{"compound": "monoclinic Rh2Al9", "space_group": "P21/c", "method": "rev-vdW-DF2", "highest phonon wavenumber, LO-TO splitting not included [cm^-1]": 427, "zero-point energy [eV per atom]": 0.041, "molar vibrational entropy at 298 K (per mole of formula units) [J/(mol K)]": 295.0}
{"compound": "delta-WO3", "method": "rev-vdW-DF2", "remark": "has imaginary modes", "highest phonon wavenumber, LO-TO splitting not included [cm^-1]": 1052, "zero-point energy [eV per atom]": 0.072, "molar vibrational entropy at 298 K (per mole of formula units) [J/(mol K)]": 78.6}
{"compound": "Ti3O5", "space_group": "C2/m", "method": "rev-vdW-DF2", "highest phonon wavenumber, LO-TO splitting not included [cm^-1]": 676, "zero-point energy [eV per atom]": 0.068, "molar vibrational entropy at 298 K (per mole of formula units) [J/(mol K)]": 134.3}
{"compound": "monoclinic CuP2", "space_group": "P21/c", "method": "rev-vdW-DF2", "highest phonon wavenumber, LO-TO splitting not included [cm^-1]": 476, "zero-point energy [eV per atom]": 0.047, "molar vibrational entropy at 298 K (per mole of formula units) [J/(mol K)]": 78.6}
{"compound": "hexagonal ScZn2", "space_group": "P63/mmc", "method": "rev-vdW-DF2", "highest phonon wavenumber, LO-TO splitting not included [cm^-1]": 252, "zero-point energy [eV per atom]": 0.026, "molar vibrational entropy at 298 K (per mole of formula units) [J/(mol K)]": 109.0}
{"compound": "rock-salt ScP", "space_group": "Fm-3m", "method": "rev-vdW-DF2", "highest phonon wavenumber, LO-TO splitting not included [cm^-1]": 335, "zero-point energy [eV per atom]": 0.046, "molar vibrational entropy at 298 K (per mole of formula units) [J/(mol K)]": 47.0}
{"compound": "orthorhombic PtSi", "space_group": "Pnma", "method": "rev-vdW-DF2", "highest phonon wavenumber, LO-TO splitting not included [cm^-1]": 402, "zero-point energy [eV per atom]": 0.037, "molar vibrational entropy at 298 K (per mole of formula units) [J/(mol K)]": 64.6}
{"compound": "Nb", "method": "rev-vdW-DF2", "remark": "has imaginary modes", "highest phonon wavenumber, LO-TO splitting not included [cm^-1]": 211, "zero-point energy [eV per atom]": 0.027, "molar vibrational entropy at 298 K (per mole of formula units) [J/(mol K)]": 36.3}